1. Ni₈PdMg₃ [P-4m2]: DFT (PBEsol) D(E) averaged from about 0.4 eV below to about 0.4 eV above EF 0.981 states/eV per atom
2. WTi₂Ta₃N₆ [P3]: DFT (PBE) D(E) averaged from about 0.4 eV below to about 0.4 eV above EF 0.142 states/eV per atom
3. ordered Hf₀.₅Zr₀.₅N [P3m1]: DFT (PBEsol) D(E) averaged from about 0.4 eV below to about 0.4 eV above EF 0.254 states/eV per atom, energy relative to the P-6m2 ordering with 25% unlike pairs -0.084 meV per atom
4. Ru₂TaBa₃O₉ [P4/mmm]: DFT (PBE) (remark: not the ground state; doubtful) D(E) averaged from about 0.4 eV below to about 0.4 eV above EF 0.405 states/eV per atom, largest single-site spin moment (m_max) 0.929 μ_B
5. W₃TaS₂Se₆ [Pm], -0.75% [001] uniaxial strain: GFN1-xTB (tight binding) D(E) averaged from about 0.4 eV below to about 0.4 eV above EF 0.271 states/eV per atom, total energy per atom referenced to zero strain 0.259 meV per atom, uniaxial normal stress (compression negative) -0.683 GPa
6. PdCo₃ [Imm2], spin polarization neglected: DFT (PBEsol) (remark: doubtful) D(E) averaged from about 0.4 eV below to about 0.4 eV above EF 2.657 states/eV per atom
7. NbTa₂C₃ [P-6m2], uniaxial [0001] strain of -3%, laterally clamped: r2SCAN+rVV10 D(E) averaged from about 0.4 eV below to about 0.4 eV above EF 0.387 states/eV per atom
8. Ta₂C [Fd-3m]: DFT (PBE) D(E) averaged from about 0.4 eV below to about 0.4 eV above EF 0.656 states/eV per atom
9. GaFe₂ [Cmmm]: MS2 D(E) averaged from about 0.4 eV below to about 0.4 eV above EF 0.517 states/eV per atom, largest single-site spin moment (m_max) 2.229 μ_B
10. Ti₅HfN₆ [P-1], ε_biax = +2.4% in the (100) plane, all other strains zero: DFT (r2SCAN) D(E) averaged from about 0.4 eV below to about 0.4 eV above EF 0.410 states/eV per atom, total energy per atom referenced to zero strain 23.56 meV per atom, average in-plane normal stress (+ tensile, − compressive) 14.66 GPa
11. SnSi₅C₄Ge₂ [P3m1], ε_biax = +1.5% in the (10-10) plane, all other strains zero: DFT (PBE) D(E) averaged from about 0.4 eV below to about 0.4 eV above EF 0.170 states/eV per atom, total energy per atom referenced to zero strain 6.223 meV per atom, average in-plane normal stress (+ tensile, − compressive) 4.417 GPa
12. Hf4CN2 [Cmme]: PW91 D(E) averaged from about 0.4 eV below to about 0.4 eV above EF 0.477 states/eV per atom
13. gamma-Ta₅Si₃, -2% biaxial strain parallel to (0001): DFT (PBE) D(E) averaged from about 0.4 eV below to about 0.4 eV above EF 0.587 states/eV per atom, total energy per atom referenced to zero strain 19.67 meV per atom, average in-plane normal stress (+ tensile, − compressive) -9.962 GPa
14. HfMoSe4 [P-3m1]: PBE+D3(BJ) D(E) averaged from about 0.4 eV below to about 0.4 eV above EF 0.191 states/eV per atom
15. MoSeO₄ [P2/m]: PW91 D(E) averaged from about 0.4 eV below to about 0.4 eV above EF 0.371 states/eV per atom, largest single-site spin moment (m_max) 1.058 μ_B
16. Al₃Ta₂C₄ [P6₃/mmc], P = 7.5 GPa: DFT (PBEsol) D(E) averaged from about 0.4 eV below to about 0.4 eV above EF 0.136 states/eV per atom
17. CuO, sheet: DFT-LDA D(E) averaged from about 0.4 eV below to about 0.4 eV above EF 0.443 states/eV per atom, mean 2D Young's modulus 89.11 N/m
18. InLiTe₂ [P4/mmm]: DFT (r2SCAN) (remark: doubtful) D(E) averaged from about 0.4 eV below to about 0.4 eV above EF 0.403 states/eV per atom
19. ordered La₅Ge₁.₅Si₁.₅ [P-62m]: DFT (PBE) D(E) averaged from about 0.4 eV below to about 0.4 eV above EF 0.984 states/eV per atom
20. HfTiSiGe [Pmma]: DFT-LDA D(E) averaged from about 0.4 eV below to about 0.4 eV above EF 0.591 states/eV per atom
21. W2MoTaS8 [P-6m2]: PBE+D3(BJ) (remark: doubtful) D(E) averaged from about 0.4 eV below to about 0.4 eV above EF 0.173 states/eV per atom
22. Sr3CdFe2O6 [C2/m], +0.8% biaxial strain in the (100) plane: DFT (PBE) D(E) averaged from about 0.4 eV below to about 0.4 eV above EF 0.327 states/eV per atom, spin polarization P close to the Fermi level -54.03 %, largest single-site spin moment (m_max) 3.013 μ_B, total energy per atom referenced to zero strain 1.010 meV per atom, average in-plane normal stress (+ tensile, − compressive) 1.610 GPa
23. Mo₃NbS₈ [Pmm2], +2.4% biaxial strain parallel to (010): r2SCAN+rVV10 D(E) averaged from about 0.4 eV below to about 0.4 eV above EF 0.214 states/eV per atom
24. Ba [Im-3m]: DFT (r2SCAN) D(E) averaged from about 0.4 eV below to about 0.4 eV above EF 1.423 states/eV per atom, G_VRH 6.14 GPa, Young's modulus (Voigt–Reuss–Hill average) 14.89 GPa, elastic stiffness c11 13.00 GPa, elastic stiffness c12 6.43 GPa, elastic stiffness c44 9.33 GPa; vs observed: shear modulus 4.9 GPa (bcc), Young's modulus 12.8 GPa (bcc), C11 12.6 GPa (single crystal), C12 8 GPa (single crystal), C44 10 GPa (bcc)